Relaxed structures from a DFT study of these cases:
- a 2-atom Nb cluster on TiN(111), with a full layer of NH in the places of the next N
- a single Nb adatom on TiN(111), with a full layer of NH in the places of the next N
- a 3-atom Nb cluster on TiN(111), with a full layer of NH in the places of the next N
- a 4-atom Nb cluster on TiN(111), with a full layer of NH in the places of the next N
- a 5-atom Nb cluster on TiN(111), with a full layer of NH in the places of the next N
- a 6-atom Nb cluster on TiN(111), with a full layer of NH in the places of the next N

They can include metastable forms and reference structures, such as a clean host or a free molecule. Learned potentials proposed many of the starting structures, and made any amorphous part.

A slab (H12N48Nb4O12Ti48, net moment 1 μB), relaxed in PBEsol with the first 48 atoms held:
124
Lattice="10.3475 0 0 -5.1737 8.9612 0 0 0 28.9" pbc="T T F"
O 1.725 0 2
O 6.898 0 2
O -0.862 1.494 2
O 4.311 1.494 2
O 1.725 2.987 2
O 6.898 2.987 2
O -0.862 4.481 2
O 4.311 4.481 2
O -3.449 5.974 2
O 1.725 5.974 2
O -0.862 7.468 2
O 4.311 7.468 2
Ti 3.449 0 2.95
Ti 8.623 0 2.95
Ti 0.862 1.494 2.95
Ti 6.036 1.494 2.95
Ti -1.725 2.987 2.95
Ti 3.449 2.987 2.95
Ti 0.862 4.481 2.95
Ti 6.036 4.481 2.95
Ti -1.725 5.974 2.95
Ti 3.449 5.974 2.95
Ti -4.312 7.468 2.95
Ti 0.862 7.468 2.95
N 0 0 4.17
N 5.174 0 4.17
N 2.587 1.494 4.17
N 7.761 1.494 4.17
N 0 2.987 4.17
N 5.174 2.987 4.17
N -2.587 4.481 4.17
N 2.587 4.481 4.17
N 0 5.974 4.17
N 5.174 5.974 4.17
N -2.587 7.468 4.17
N 2.587 7.468 4.17
Ti 1.725 0 5.389
Ti 6.898 0 5.389
Ti -0.862 1.494 5.389
Ti 4.311 1.494 5.389
Ti 1.725 2.987 5.389
Ti 6.898 2.987 5.389
Ti -0.862 4.481 5.389
Ti 4.311 4.481 5.389
Ti -3.449 5.974 5.389
Ti 1.725 5.974 5.389
Ti -0.862 7.468 5.389
Ti 4.311 7.468 5.389
N 3.457 0.002 6.61
N 8.623 0.009 6.608
N 0.86 1.489 6.603
N 6.035 1.5 6.606
N -1.727 2.995 6.61
N 3.447 2.979 6.605
N 0.856 4.474 6.605
N 6.04 4.484 6.598
N -1.719 5.977 6.606
N 3.448 5.972 6.594
N -4.304 7.472 6.608
N 0.863 7.472 6.598
Ti 0.006 0.01 7.808
Ti 5.203 0.013 7.835
Ti 2.573 1.48 7.824
Ti 7.748 1.52 7.84
Ti -0.005 2.968 7.825
Ti 5.175 3.002 7.804
Ti -2.59 4.513 7.835
Ti 2.584 4.477 7.81
Ti 0.012 5.982 7.805
Ti 5.163 5.969 7.802
Ti -2.559 7.47 7.84
Ti 2.588 7.457 7.802
N 6.913 0.008 9.003
N 4.333 1.477 9.036
N 9.474 1.51 9.019
N 1.706 2.955 9.018
N 6.893 3.02 9.021
N -0.888 4.49 9.036
N 4.307 4.468 9.005
N -3.45 5.992 9.002
N 1.715 5.964 9.005
N -0.831 7.479 9.02
N 4.317 7.477 9.022
N -3.43 8.959 9.017
Ti 8.617 0.01 10.14
Ti 3.427 5.936 10.148
Ti -4.301 7.468 10.141
Ti 3.438 2.994 10.18
Ti 0.872 4.474 10.183
Ti 6.006 4.48 10.188
Ti 0.875 7.442 10.188
Ti 0.856 1.479 10.252
Ti 6.082 1.573 10.273
Ti 8.583 2.991 10.271
Ti -1.68 6.053 10.272
Ti -1.703 8.928 10.269
N 5.116 3.037 11.31
N 2.581 4.472 11.329
N 0.07 5.951 11.31
N 5.288 0.08 11.47
N 2.622 1.478 11.477
N -0.029 3.007 11.479
N -2.575 4.62 11.473
N 5.109 5.941 11.501
N 2.59 7.395 11.503
N 5.076 8.79 11.575
N 7.479 1.997 11.863
N -2.013 7.48 11.862
H 4.559 7.901 11.863
H 2.886 2.149 12.227
H 0.453 3.53 12.238
H 4.639 0.184 12.278
H 5.058 3.082 12.336
H -2.153 4.112 12.277
H 4.504 5.549 12.261
H 0.137 5.912 12.335
H 2.541 6.671 12.259
Nb 7.093 0.059 12.424
H 2.58 4.463 12.361
Nb -3.495 6.175 12.422
Nb 9.412 1.426 12.464
H 6.972 2.674 12.484
H -1.173 7.375 12.481
Nb -3.471 8.871 12.465

A slab (H12N48Nb4O12Ti48, net moment 1.3 μB), relaxed in RPBE with the first 48 atoms held:
124
Lattice="10.3475 0 0 -5.1737 8.9612 0 0 0 28.9" pbc="T T F"
O 1.725 0 2
O 6.898 0 2
O -0.862 1.494 2
O 4.311 1.494 2
O 1.725 2.987 2
O 6.898 2.987 2
O -0.862 4.481 2
O 4.311 4.481 2
O -3.449 5.974 2
O 1.725 5.974 2
O -0.862 7.468 2
O 4.311 7.468 2
Ti 3.449 0 2.95
Ti 8.623 0 2.95
Ti 0.862 1.494 2.95
Ti 6.036 1.494 2.95
Ti -1.725 2.987 2.95
Ti 3.449 2.987 2.95
Ti 0.862 4.481 2.95
Ti 6.036 4.481 2.95
Ti -1.725 5.974 2.95
Ti 3.449 5.974 2.95
Ti -4.312 7.468 2.95
Ti 0.862 7.468 2.95
N 0 0 4.17
N 5.174 0 4.17
N 2.587 1.494 4.17
N 7.761 1.494 4.17
N 0 2.987 4.17
N 5.174 2.987 4.17
N -2.587 4.481 4.17
N 2.587 4.481 4.17
N 0 5.974 4.17
N 5.174 5.974 4.17
N -2.587 7.468 4.17
N 2.587 7.468 4.17
Ti 1.725 0 5.389
Ti 6.898 0 5.389
Ti -0.862 1.494 5.389
Ti 4.311 1.494 5.389
Ti 1.725 2.987 5.389
Ti 6.898 2.987 5.389
Ti -0.862 4.481 5.389
Ti 4.311 4.481 5.389
Ti -3.449 5.974 5.389
Ti 1.725 5.974 5.389
Ti -0.862 7.468 5.389
Ti 4.311 7.468 5.389
N 3.441 0.015 6.647
N 0.855 1.493 6.646
N 6.036 1.494 6.642
N -1.721 2.981 6.646
N 3.453 2.994 6.646
N 6.053 4.481 6.647
N -1.721 5.981 6.646
N 3.453 5.968 6.646
N -4.311 7.468 6.642
N 0.855 7.468 6.646
N 3.441 8.947 6.647
N 0.862 4.481 6.656
Ti 5.166 0.006 7.889
Ti 2.561 1.538 7.918
Ti 7.76 1.484 7.889
Ti -0.007 2.975 7.906
Ti 5.183 2.991 7.889
Ti -2.535 4.481 7.918
Ti 2.601 4.481 7.906
Ti -0.007 5.987 7.906
Ti 5.183 5.97 7.889
Ti 2.561 7.423 7.918
Ti -2.588 7.478 7.889
Ti 5.166 8.955 7.889
N 1.713 0.017 9.114
N 4.303 1.513 9.114
N 9.479 1.483 9.132
N 1.711 3.01 9.148
N 6.919 2.986 9.114
N -0.836 4.481 9.148
N 4.324 4.481 9.132
N -3.428 5.976 9.114
N 1.711 5.951 9.148
N 4.303 7.449 9.114
N -0.868 7.478 9.132
N 1.713 8.944 9.114
Ti 3.441 0.014 10.328
Ti 6.036 1.494 10.347
Ti 0.862 4.481 10.25
Ti 6.052 4.481 10.328
Ti -4.312 7.468 10.347
Ti 3.441 8.948 10.328
Ti 0.835 1.453 10.373
Ti 8.601 2.944 10.374
Ti 3.498 2.991 10.374
Ti -1.746 6.018 10.375
Ti 3.497 5.971 10.374
Ti 0.835 7.508 10.375
N 5.158 0.051 11.471
N 7.725 1.455 11.471
N 5.225 2.976 11.471
N 5.225 5.986 11.471
N -2.623 7.506 11.471
N 5.158 8.911 11.471
N 2.592 1.485 11.645
N 7.75 4.481 11.646
N 2.592 7.477 11.646
N -0.195 2.649 11.939
N 2.979 4.481 11.941
N -0.196 6.315 11.943
H 2.925 0.908 12.436
H 7.084 4.48 12.436
H 2.926 8.054 12.436
H 5.196 0.12 12.491
H 7.647 1.455 12.491
H 5.265 2.908 12.491
H 5.265 6.053 12.491
H -2.701 7.508 12.491
H 5.197 8.843 12.491
H -0.617 1.919 12.552
H 3.822 4.481 12.555
H -0.618 7.045 12.556
Nb 1.676 3.073 12.76
Nb -0.764 4.481 12.761
Nb 1.675 5.89 12.761
Nb 0.862 4.478 14.853

A slab (H12N48Nb4O12Ti48, net moment 1.1 μB), relaxed in PBEsol with the first 48 atoms held:
124
Lattice="10.3475 0 0 -5.1737 8.9612 0 0 0 28.9" pbc="T T F"
O 1.725 0 2
O 6.898 0 2
O -0.862 1.494 2
O 4.311 1.494 2
O 1.725 2.987 2
O 6.898 2.987 2
O -0.862 4.481 2
O 4.311 4.481 2
O -3.449 5.974 2
O 1.725 5.974 2
O -0.862 7.468 2
O 4.311 7.468 2
Ti 3.449 0 2.95
Ti 8.623 0 2.95
Ti 0.862 1.494 2.95
Ti 6.036 1.494 2.95
Ti -1.725 2.987 2.95
Ti 3.449 2.987 2.95
Ti 0.862 4.481 2.95
Ti 6.036 4.481 2.95
Ti -1.725 5.974 2.95
Ti 3.449 5.974 2.95
Ti -4.312 7.468 2.95
Ti 0.862 7.468 2.95
N 0 0 4.17
N 5.174 0 4.17
N 2.587 1.494 4.17
N 7.761 1.494 4.17
N 0 2.987 4.17
N 5.174 2.987 4.17
N -2.587 4.481 4.17
N 2.587 4.481 4.17
N 0 5.974 4.17
N 5.174 5.974 4.17
N -2.587 7.468 4.17
N 2.587 7.468 4.17
Ti 1.725 0 5.389
Ti 6.898 0 5.389
Ti -0.862 1.494 5.389
Ti 4.311 1.494 5.389
Ti 1.725 2.987 5.389
Ti 6.898 2.987 5.389
Ti -0.862 4.481 5.389
Ti 4.311 4.481 5.389
Ti -3.449 5.974 5.389
Ti 1.725 5.974 5.389
Ti -0.862 7.468 5.389
Ti 4.311 7.468 5.389
N 3.442 0.013 6.601
N 0.855 1.492 6.602
N 6.036 1.494 6.598
N 3.454 2.993 6.602
N 8.625 2.981 6.602
N 0.862 4.481 6.61
N 6.051 4.481 6.601
N -1.722 5.981 6.602
N 3.454 5.969 6.602
N -4.311 7.468 6.598
N 0.855 7.469 6.602
N 3.442 8.948 6.601
Ti 5.163 0.01 7.817
Ti 2.564 1.534 7.84
Ti 7.758 1.479 7.818
Ti -0.008 2.974 7.827
Ti 5.188 2.992 7.818
Ti -2.541 4.481 7.839
Ti 2.603 4.481 7.827
Ti -0.008 5.988 7.827
Ti 5.187 5.97 7.818
Ti 2.564 7.428 7.84
Ti -2.589 7.482 7.818
Ti 5.163 8.952 7.817
N 1.716 0.011 9.011
N 4.306 1.507 9.011
N 9.479 1.483 9.023
N 1.712 3.009 9.043
N 6.913 2.985 9.011
N -0.837 4.481 9.043
N 4.324 4.481 9.023
N -3.435 5.976 9.011
N 1.712 5.953 9.044
N -0.869 7.479 9.023
N 4.306 7.455 9.011
N 1.716 8.95 9.011
Ti 0.862 4.481 10.116
Ti 3.444 0.009 10.204
Ti 0.841 1.442 10.221
Ti 6.036 1.494 10.219
Ti 8.589 2.942 10.221
Ti 3.505 2.981 10.222
Ti 6.047 4.481 10.204
Ti -1.758 6.02 10.221
Ti 3.505 5.981 10.222
Ti -4.311 7.468 10.219
Ti 0.84 7.52 10.221
Ti 3.444 8.953 10.204
N 5.16 0.04 11.321
N 7.733 1.462 11.32
N 5.216 2.979 11.32
N 5.216 5.983 11.32
N -2.614 7.5 11.321
N 5.16 8.922 11.32
N 2.593 1.484 11.465
N 7.749 4.481 11.465
N 2.593 7.478 11.464
N -0.18 2.674 11.707
N 2.95 4.481 11.709
N -0.18 6.287 11.707
H 5.217 0.095 12.345
H 2.925 0.907 12.263
H 7.658 1.484 12.344
H -0.61 1.927 12.311
H 5.235 2.903 12.344
H 3.812 4.48 12.315
H 7.085 4.482 12.265
H 5.235 6.058 12.344
H -0.61 7.033 12.312
H -2.69 7.478 12.345
H 2.923 8.053 12.265
H 5.217 8.867 12.344
Nb 1.67 3.082 12.535
Nb -0.753 4.48 12.535
Nb 1.671 5.88 12.535
Nb 0.861 4.485 14.565

A slab (H12N48Nb5O12Ti48), relaxed in r2SCAN+rVV10 with the first 48 atoms held:
125
Lattice="10.3475 0 0 -5.1737 8.9612 0 0 0 28.9" pbc="T T F"
O 1.725 0 2
O 6.898 0 2
O -0.862 1.494 2
O 4.311 1.494 2
O 1.725 2.987 2
O 6.898 2.987 2
O -0.862 4.481 2
O 4.311 4.481 2
O -3.449 5.974 2
O 1.725 5.974 2
O -0.862 7.468 2
O 4.311 7.468 2
Ti 3.449 0 2.95
Ti 8.623 0 2.95
Ti 0.862 1.494 2.95
Ti 6.036 1.494 2.95
Ti -1.725 2.987 2.95
Ti 3.449 2.987 2.95
Ti 0.862 4.481 2.95
Ti 6.036 4.481 2.95
Ti -1.725 5.974 2.95
Ti 3.449 5.974 2.95
Ti -4.312 7.468 2.95
Ti 0.862 7.468 2.95
N 0 0 4.17
N 5.174 0 4.17
N 2.587 1.494 4.17
N 7.761 1.494 4.17
N 0 2.987 4.17
N 5.174 2.987 4.17
N -2.587 4.481 4.17
N 2.587 4.481 4.17
N 0 5.974 4.17
N 5.174 5.974 4.17
N -2.587 7.468 4.17
N 2.587 7.468 4.17
Ti 1.725 0 5.389
Ti 6.898 0 5.389
Ti -0.862 1.494 5.389
Ti 4.311 1.494 5.389
Ti 1.725 2.987 5.389
Ti 6.898 2.987 5.389
Ti -0.862 4.481 5.389
Ti 4.311 4.481 5.389
Ti -3.449 5.974 5.389
Ti 1.725 5.974 5.389
Ti -0.862 7.468 5.389
Ti 4.311 7.468 5.389
N 8.625 0.002 6.608
N 0.861 1.506 6.617
N 6.039 1.48 6.609
N -1.718 2.997 6.612
N 3.445 2.979 6.608
N 0.863 4.484 6.618
N 6.036 4.473 6.611
N -1.721 5.98 6.626
N 3.445 5.966 6.611
N -4.313 7.475 6.617
N 0.866 7.458 6.62
N -1.719 8.956 6.615
Ti 2.585 1.475 7.825
Ti 7.774 1.509 7.807
Ti 5.165 2.956 7.83
Ti 2.589 4.463 7.839
Ti 7.752 4.475 7.83
Ti 5.173 5.96 7.815
Ti 2.606 7.468 7.829
Ti 0 0.029 7.851
Ti -0.006 3.018 7.873
Ti 0.018 5.967 7.859
Ti -2.597 7.481 7.853
Ti 0.016 8.934 7.855
N -0.859 1.512 9.045
N 4.306 1.468 9.033
N 6.901 2.982 9.039
N 4.319 4.462 9.028
N 4.331 7.472 9.027
N 1.74 8.936 9.049
N 1.714 0.028 9.065
N 1.702 3.009 9.072
N -0.868 4.499 9.07
N 1.732 5.968 9.068
N 6.885 5.975 9.051
N -0.863 7.46 9.073
Ti 3.445 0.049 10.238
Ti 8.611 0.019 10.222
Ti 6.055 1.487 10.23
Ti 3.466 2.981 10.221
Ti 8.627 2.955 10.225
Ti 5.973 4.459 10.245
Ti -1.753 5.974 10.222
Ti 3.467 5.971 10.202
Ti 6.007 7.495 10.238
Ti 0.858 1.529 10.272
Ti 0.875 4.555 10.412
Ti 0.913 7.407 10.37
N 2.679 4.434 11.342
N 2.695 7.5 11.347
N 5.215 0.026 11.449
N 7.768 1.496 11.36
N 5.173 2.956 11.356
N 5.145 5.951 11.434
N -2.592 7.475 11.41
N 0.024 0.027 11.522
N 2.573 1.466 11.522
N -0.047 3.053 11.545
N 7.667 4.376 11.589
N 0.646 5.963 11.987
H 7.234 3.582 12.093
H 4.498 6.093 12.216
H 4.442 8.879 12.204
H 5.317 0.614 12.285
H 2.926 2.066 12.276
H 7.742 1.42 12.376
H 0.115 2.438 12.353
H 5.121 2.979 12.375
H 2.783 4.456 12.354
H 2.67 7.507 12.363
Nb -0.853 7.36 12.532
Nb -0.913 4.717 12.639
H 1.456 5.915 12.623
Nb -3.453 6.1 12.759
Nb -3.38 8.798 12.754
H -4.12 7.426 14.083
Nb -2.189 7.105 14.697

A slab (H12N48Nb5O12Ti48), relaxed in r2SCAN+rVV10 with the first 48 atoms held:
125
Lattice="10.3475 0 0 -5.1737 8.9612 0 0 0 28.9" pbc="T T F"
O 1.725 0 2
O 6.898 0 2
O -0.862 1.494 2
O 4.311 1.494 2
O 1.725 2.987 2
O 6.898 2.987 2
O -0.862 4.481 2
O 4.311 4.481 2
O -3.449 5.974 2
O 1.725 5.974 2
O -0.862 7.468 2
O 4.311 7.468 2
Ti 3.449 0 2.95
Ti 8.623 0 2.95
Ti 0.862 1.494 2.95
Ti 6.036 1.494 2.95
Ti -1.725 2.987 2.95
Ti 3.449 2.987 2.95
Ti 0.862 4.481 2.95
Ti 6.036 4.481 2.95
Ti -1.725 5.974 2.95
Ti 3.449 5.974 2.95
Ti -4.312 7.468 2.95
Ti 0.862 7.468 2.95
N 0 0 4.17
N 5.174 0 4.17
N 2.587 1.494 4.17
N 7.761 1.494 4.17
N 0 2.987 4.17
N 5.174 2.987 4.17
N -2.587 4.481 4.17
N 2.587 4.481 4.17
N 0 5.974 4.17
N 5.174 5.974 4.17
N -2.587 7.468 4.17
N 2.587 7.468 4.17
Ti 1.725 0 5.389
Ti 6.898 0 5.389
Ti -0.862 1.494 5.389
Ti 4.311 1.494 5.389
Ti 1.725 2.987 5.389
Ti 6.898 2.987 5.389
Ti -0.862 4.481 5.389
Ti 4.311 4.481 5.389
Ti -3.449 5.974 5.389
Ti 1.725 5.974 5.389
Ti -0.862 7.468 5.389
Ti 4.311 7.468 5.389
N 8.627 0.007 6.618
N 0.851 1.493 6.615
N 6.037 1.496 6.609
N 3.44 2.978 6.615
N 8.614 2.997 6.615
N 0.863 4.479 6.609
N 6.025 4.481 6.614
N -1.722 5.976 6.608
N 3.453 5.968 6.617
N 0.883 7.468 6.615
N 6.032 7.468 6.623
N -1.723 8.959 6.608
Ti 5.183 0 7.817
Ti 7.757 1.497 7.837
Ti -0.007 2.996 7.84
Ti 5.166 2.978 7.839
Ti 2.584 4.478 7.835
Ti 0.011 5.975 7.818
Ti -2.572 7.468 7.83
Ti 10.34 0.009 7.864
Ti 2.556 1.463 7.855
Ti 7.73 4.511 7.854
Ti 5.167 5.964 7.862
Ti 2.641 7.468 7.868
N 6.92 0.004 9.049
N 4.307 1.484 9.031
N 6.878 2.998 9.05
N -0.867 4.49 9.031
N 1.745 5.971 9.048
N -0.839 7.469 9.029
N 9.476 1.506 9.068
N 1.704 2.976 9.051
N 4.302 4.469 9.066
N 6.89 5.984 9.06
N 4.339 7.467 9.073
N -3.458 8.951 9.06
Ti -4.266 7.467 10.148
Ti 3.489 0.019 10.218
Ti 3.421 2.976 10.239
Ti 8.595 3 10.239
Ti -1.685 5.957 10.219
Ti 0.873 7.469 10.235
Ti 8.628 0.041 10.305
Ti 0.814 1.527 10.32
Ti 6.024 1.492 10.276
Ti 5.991 4.445 10.312
Ti 0.85 4.484 10.276
Ti 3.449 5.936 10.298
N 0.017 5.983 11.346
N 0.018 8.955 11.345
N 7.708 1.537 11.353
N 5.138 2.925 11.363
N -0.036 3.053 11.364
N 2.536 4.439 11.353
N 2.579 1.468 11.507
N -2.596 4.508 11.506
N -2.385 7.47 11.548
N 2.565 7.468 11.511
N 4.949 5.597 11.843
N 10.117 0.392 11.859
H -1.501 7.473 12.108
H 3.026 1.957 12.294
H -2.152 4.012 12.29
H 1.94 7.466 12.331
H 5.178 0.034 12.365
H 7.642 1.539 12.368
H 5.176 2.883 12.38
H 0 3.094 12.38
H 2.469 4.438 12.369
H 0.005 5.941 12.365
H 9.665 1.073 12.493
H 4.494 4.911 12.47
Nb 4.401 7.471 12.582
Nb -3.482 6.085 12.655
Nb -3.483 8.855 12.656
Nb -2.626 7.477 14.884
Nb 5.554 7.461 14.929

A slab (H12N48Nb5O12Ti48), relaxed in r2SCAN+rVV10 with the first 48 atoms held:
125
Lattice="10.3475 0 0 -5.1737 8.9612 0 0 0 28.9" pbc="T T F"
O 1.725 0 2
O 6.898 0 2
O -0.862 1.494 2
O 4.311 1.494 2
O 1.725 2.987 2
O 6.898 2.987 2
O -0.862 4.481 2
O 4.311 4.481 2
O -3.449 5.974 2
O 1.725 5.974 2
O -0.862 7.468 2
O 4.311 7.468 2
Ti 3.449 0 2.95
Ti 8.623 0 2.95
Ti 0.862 1.494 2.95
Ti 6.036 1.494 2.95
Ti -1.725 2.987 2.95
Ti 3.449 2.987 2.95
Ti 0.862 4.481 2.95
Ti 6.036 4.481 2.95
Ti -1.725 5.974 2.95
Ti 3.449 5.974 2.95
Ti -4.312 7.468 2.95
Ti 0.862 7.468 2.95
N 0 0 4.17
N 5.174 0 4.17
N 2.587 1.494 4.17
N 7.761 1.494 4.17
N 0 2.987 4.17
N 5.174 2.987 4.17
N -2.587 4.481 4.17
N 2.587 4.481 4.17
N 0 5.974 4.17
N 5.174 5.974 4.17
N -2.587 7.468 4.17
N 2.587 7.468 4.17
Ti 1.725 0 5.389
Ti 6.898 0 5.389
Ti -0.862 1.494 5.389
Ti 4.311 1.494 5.389
Ti 1.725 2.987 5.389
Ti 6.898 2.987 5.389
Ti -0.862 4.481 5.389
Ti 4.311 4.481 5.389
Ti -3.449 5.974 5.389
Ti 1.725 5.974 5.389
Ti -0.862 7.468 5.389
Ti 4.311 7.468 5.389
N 8.614 0.004 6.607
N 0.86 1.505 6.613
N 6.034 1.483 6.618
N -1.722 2.992 6.61
N 3.451 2.984 6.61
N 0.861 4.491 6.617
N 6.031 4.468 6.612
N -1.715 5.973 6.617
N 3.439 5.97 6.609
N -4.312 7.466 6.61
N 0.869 7.467 6.618
N -1.714 8.958 6.616
Ti 10.331 0.011 7.805
Ti 2.589 1.486 7.803
Ti 7.766 1.514 7.812
Ti -0.01 3.018 7.848
Ti 2.586 4.461 7.816
Ti 7.753 4.482 7.807
Ti 5.156 5.958 7.807
Ti -2.591 7.465 7.803
Ti 5.162 2.953 7.854
Ti 0.027 5.987 7.862
Ti 2.597 7.469 7.856
Ti 0.027 8.948 7.865
N 1.698 0.015 9.035
N -0.853 1.527 9.04
N 4.322 4.446 9.045
N -0.864 4.505 9.043
N 6.872 5.959 9.034
N -0.864 7.471 9.021
N 4.337 7.467 9.016
N 4.306 1.466 9.053
N 1.715 3.026 9.056
N 6.889 2.952 9.05
N 1.735 5.981 9.078
N 1.735 8.946 9.072
Ti 3.39 0.009 10.198
Ti 8.64 0.006 10.2
Ti -1.766 5.973 10.185
Ti 3.475 5.968 10.202
Ti 6 7.463 10.219
Ti 6.079 1.407 10.342
Ti 0.873 1.553 10.266
Ti 3.413 2.967 10.272
Ti 8.58 3.005 10.264
Ti 6.055 4.425 10.274
Ti 0.887 4.585 10.383
Ti 0.885 7.454 10.414
N 2.74 7.474 11.332
N 2.51 1.516 11.436
N 7.846 1.506 11.355
N 2.676 4.462 11.355
N -2.644 7.483 11.366
N 0.042 0.027 11.453
N 5.15 2.906 11.482
N -0.03 3.031 11.489
N 7.692 4.464 11.461
N 5.209 5.94 11.466
N 5.706 0.03 11.984
N 0.596 5.974 12.034
H 4.525 6.057 12.221
H 4.535 8.877 12.211
H 2.726 7.469 12.349
H 7.874 1.529 12.373
H 0.211 2.526 12.357
H 5.442 3.374 12.355
H 2.718 4.449 12.371
Nb -0.966 4.647 12.514
Nb -0.898 7.461 12.467
H 6.548 0.036 12.578
Nb 4.155 1.328 12.578
H 1.424 5.927 12.643
Nb -3.373 6.087 12.684
Nb -3.373 8.905 12.711
H -1.645 6.038 13.765
H -4.235 7.47 13.808
H 2.953 0.85 14.031

A slab (H12N48Nb5O12Ti48, net moment 0.5 μB), relaxed in r2SCAN+rVV10 with the first 48 atoms held:
125
Lattice="10.3475 0 0 -5.1737 8.9612 0 0 0 28.9" pbc="T T F"
O 1.725 0 2
O 6.898 0 2
O -0.862 1.494 2
O 4.311 1.494 2
O 1.725 2.987 2
O 6.898 2.987 2
O -0.862 4.481 2
O 4.311 4.481 2
O -3.449 5.974 2
O 1.725 5.974 2
O -0.862 7.468 2
O 4.311 7.468 2
Ti 3.449 0 2.95
Ti 8.623 0 2.95
Ti 0.862 1.494 2.95
Ti 6.036 1.494 2.95
Ti -1.725 2.987 2.95
Ti 3.449 2.987 2.95
Ti 0.862 4.481 2.95
Ti 6.036 4.481 2.95
Ti -1.725 5.974 2.95
Ti 3.449 5.974 2.95
Ti -4.312 7.468 2.95
Ti 0.862 7.468 2.95
N 0 0 4.17
N 5.174 0 4.17
N 2.587 1.494 4.17
N 7.761 1.494 4.17
N 0 2.987 4.17
N 5.174 2.987 4.17
N -2.587 4.481 4.17
N 2.587 4.481 4.17
N 0 5.974 4.17
N 5.174 5.974 4.17
N -2.587 7.468 4.17
N 2.587 7.468 4.17
Ti 1.725 0 5.389
Ti 6.898 0 5.389
Ti -0.862 1.494 5.389
Ti 4.311 1.494 5.389
Ti 1.725 2.987 5.389
Ti 6.898 2.987 5.389
Ti -0.862 4.481 5.389
Ti 4.311 4.481 5.389
Ti -3.449 5.974 5.389
Ti 1.725 5.974 5.389
Ti -0.862 7.468 5.389
Ti 4.311 7.468 5.389
N 3.449 0.002 6.613
N 8.617 0 6.62
N 0.859 1.487 6.615
N 6.032 1.498 6.614
N -1.724 2.989 6.606
N 3.444 2.985 6.622
N 0.863 4.477 6.619
N 6.034 4.486 6.62
N -1.719 5.975 6.612
N 3.451 5.976 6.622
N 0.867 7.475 6.613
N 6.038 7.46 6.622
Ti 5.172 0.014 7.846
Ti 2.57 1.478 7.85
Ti 7.746 1.525 7.83
Ti -0.008 2.967 7.842
Ti 5.162 2.992 7.845
Ti -2.572 4.483 7.829
Ti 0.021 5.987 7.84
Ti -2.563 7.467 7.835
Ti 5.165 8.947 7.831
Ti 2.588 4.481 7.855
Ti 5.16 5.966 7.868
Ti 2.59 7.462 7.869
N 1.733 0.004 9.024
N -0.856 1.503 9.038
N 4.311 1.485 9.046
N 1.72 2.971 9.047
N 6.892 2.999 9.048
N -0.871 4.486 9.03
N -0.853 7.475 9.036
N 4.285 4.48 9.096
N -3.457 5.988 9.063
N 1.749 5.978 9.069
N 4.322 7.456 9.095
N 1.721 8.953 9.057
Ti 8.648 0.063 10.189
Ti 6.055 1.479 10.25
Ti 0.824 4.496 10.176
Ti -1.727 5.963 10.217
Ti -4.274 7.54 10.227
Ti 0.848 1.502 10.293
Ti 3.464 2.952 10.257
Ti 8.609 2.998 10.269
Ti 6.053 4.417 10.258
Ti 3.426 5.979 10.305
Ti 0.798 7.437 10.266
Ti -1.674 8.95 10.258
N 5.196 0.019 11.39
N 7.742 1.497 11.374
N -0.006 3.009 11.372
N -2.577 4.496 11.381
N 5.16 3.067 11.514
N 2.545 4.345 11.461
N 0.081 5.966 11.511
N 5.234 5.985 11.488
N 2.537 7.545 11.521
N 2.586 1.446 11.568
N -2.488 7.395 11.558
N 10.151 0.118 11.736
H 1.696 3.857 11.838
H 6.203 6.225 11.821
H 2.28 8.518 11.816
H 9.623 0.821 12.28
H 3.015 2.003 12.322
H 5.326 2.408 12.279
H -0.422 5.484 12.259
H -1.936 6.947 12.31
H 5.169 0.034 12.414
H 7.71 1.576 12.393
H -0.125 3.063 12.384
H -2.492 4.451 12.401
Nb -3.522 8.811 12.47
Nb 4.174 7.185 12.968
Nb 5.212 4.803 13.238
Nb 1.591 6.718 13.204
Nb 2.893 4.698 13.519
